perovskite-phase SrZrO3 with In occupying 1 of the Zr sites and F occupying 1 of the O sites in 8 formula units, most favorable arrangement found, cell and ions relaxed, space group P1, referred to pseudo-cubic axes a ≤ b ≤ c by r2SCAN+rVV10 (remark: not checked against measurements; includes local shifts around the defects) => mean Zr polar displacement along the a axis 0.002 angstrom, b component of the average Zr polar displacement 0.006 angstrom, c component of the average Zr polar displacement 0.020 angstrom, point-charge polarization with formal ionic charges 1.5 μC cm⁻²
perovskite (BaZrO3)_8 cell with 1 H inserted interstitially and Sc occupying 1 of the Zr positions, lowest in energy of the configurations tested, no applied stress, space group Pm, referred to pseudocubic axes a ≤ b ≤ c by DFT (LDA) (remark: not checked against measurements; includes local shifts around the defects) => mean Zr polar displacement along the a axis 0.003 angstrom, b component of the average Zr polar displacement 0.019 angstrom, c component of the average Zr polar displacement 0.000 angstrom, point-charge polarization with formal ionic charges 0.9 μC cm⁻²
perovskite (BaZrO3)_8 cell with 1 H inserted interstitially and Y occupying 1 of the Zr positions, most favorable arrangement found, cell and ions relaxed, space group P1, referred to pseudo-cubic axes a ≤ b ≤ c by r2SCAN+rVV10 (remark: not checked against measurements; includes local shifts around the defects) => mean Zr polar displacement along the a axis 0.014 angstrom, b component of the average Zr polar displacement 0.013 angstrom, c component of the average Zr polar displacement 0.000 angstrom
perovskite BaZrO3 with 1 In for Zr and 1 interstitial H in 8 formula units, lowest arrangement found, stress-free, space group Pm, pseudocubic axes a ≤ b ≤ c by DFT (LDA) (remark: not checked against measurements; includes local shifts around the defects) => mean Zr polar displacement along the a axis 0.005 angstrom, b component of the average Zr polar displacement 0.022 angstrom, c component of the average Zr polar displacement 0.000 angstrom, point-charge polarization with formal ionic charges 1.1 μC cm⁻²
perovskite-phase BaZrO3 with Mg occupying 1 of the Ba sites in 8 formula units, stress-free, space group Amm2, pseudocubic axes a ≤ b ≤ c by r2SCAN+rVV10 (remark: not checked against measurements; includes local shifts around the defects) => mean Zr polar displacement along the a axis 0.000 angstrom, b component of the average Zr polar displacement 0.062 angstrom, c component of the average Zr polar displacement 0.062 angstrom
a (111) superlattice of perovskite SrZrO3 and BaZrO3, 1 and 1 cation planes in turn, stress-free, space group Pmn21, pseudocubic axes a ≤ b ≤ c by r2SCAN+rVV10 (remark: not checked against measurements) => mean Zr polar displacement along the a axis 0.000 angstrom, b component of the average Zr polar displacement 0.010 angstrom, c component of the average Zr polar displacement 0.010 angstrom